{"compound": "tetragonal potassium chloropalladite", "space_group": "P4/mmm", "method": "DFT-PBEsol", "static k value": 5}
{"compound": "monoclinic Sc2In3AlN6", "space_group": "C2/m", "method": "DFT-PBEsol", "static k value": 49}
{"compound": "monoclinic YInSi2O7", "space_group": "C2", "method": "DFT-PBEsol", "static k value": 9}
{"compound": "BaSrZrTiO6", "space_group": "F-43m", "method": "DFT-PBEsol", "static k value": 167}
{"compound": "cubic K2AgGaF6", "space_group": "Fm-3m", "method": "DFT-PBE", "static k value": 19}
{"compound": "orthorhombic Al2SbAs", "space_group": "Pmc2_1", "method": "DFT-PBE", "remark": "doubtful", "static k value": 13}
{"compound": "tetragonal HfTi2ZrO8", "space_group": "P422", "method": "DFT-PBEsol", "static k value": 35}
{"compound": "cubic CdZn3Se4", "space_group": "P-43m", "method": "DFT-PBE", "remark": "doubtful", "static k value": 12}
{"compound": "trigonal PbSbAsO6", "space_group": "P312", "method": "DFT-PBE", "static k value": 19}
{"compound": "Li2AlGaTe4", "space_group": "I-4", "method": "DFT-PBEsol", "static k value": 9}
{"compound": "orthorhombic RbKAl2F8", "space_group": "Cmmm", "method": "DFT-PBEsol", "static k value": 8}
{"compound": "cubic CaMg3F8", "space_group": "Pm-3m", "method": "DFT-PBEsol", "static k value": 11}
{"compound": "Li4SO", "space_group": "P4/mmm", "method": "DFT-PBE", "static k value": 13}
{"compound": "BaCl2", "space_group": "Pnma", "method": "DFT-r2SCAN", "static k value": 10, "measured": "static permittivity = 11.4 (293 K, anhydrous)"}
{"compound": "c-sodium tetrathioantimonate", "method": "DFT-r2SCAN", "static k value": 15}
{"compound": "NaLi3Al4O8", "space_group": "C2", "method": "DFT-PBEsol", "static k value": 6}
{"compound": "NaYSe2", "space_group": "R-3m", "method": "DFT-PBEsol", "static k value": 14}
{"compound": "orthorhombic B3As2N", "space_group": "Cmc2_1", "method": "DFT-PBEsol", "static k value": 10}
{"compound": "orthorhombic In2AlGaP3As", "space_group": "Pmm2", "method": "DFT-PBE", "remark": "doubtful", "static k value": 14}
{"compound": "zinc-blende beryllium selenide", "space_group": "F-43m", "method": "DFT-PBEsol", "static k value": 8}
{"compound": "ferroelectric LiTaO3", "space_group": "R3c", "method": "DFT (LDA)", "static k value": 38, "measured": "static permittivity = 43 (298 K)"}
{"compound": "cubic BaSrZnTeO6", "space_group": "F-43m", "method": "PBEsol+U", "remark": "doubtful", "static k value": 22}
{"compound": "Ba2TeS", "space_group": "P4/mmm", "method": "DFT-PBEsol", "static k value": 26}
{"compound": "rhombohedral RbO3Br", "space_group": "R3m", "method": "DFT-r2SCAN", "static k value": 6}